Simulation summary

Crystal, Case, Theory, Remark, "E_act, measured from the start of the reaction coordinate [eV]", Transition state energy with respect to the isolated reactants [eV]
"hydroxylated wurtzite ZnO(0001), with 5.6 bridging OH per nm²", "reaction OH* + H2S → SH* + H2O (surface group's replacement), 1.08 nm² cell", ωB97M-V//r²SCAN+rVV10, not checked against measurements; a barrierless path may exist; a higher saddle may lie on the way; the polar slab has an unscreened field; the product isn't quite the equation's; the saddle covers only a later part of the step, 0.41, -1.29